a-InGaZnO4 (cooling rate 3 K/ps), O atom (bonded to 1 Ga and 3 Zn; 3.37 Å from the defect) at an O vacancy (charge 0; the missing O was bonded to 1 In, 1 Ga and 2 Zn; nearest metals Ga at 1.7 Å, Zn at 1.7 Å, In at 2.6 Å, Zn at 2.8 Å and Ga at 3.7 Å) | LAK on r2SCAN geometries (remark: such values missed their lab check; a learned potential made the glass; the sign means little, as η is near 1) | quadrupole coupling C_Q of ¹⁷O -1.78 MHz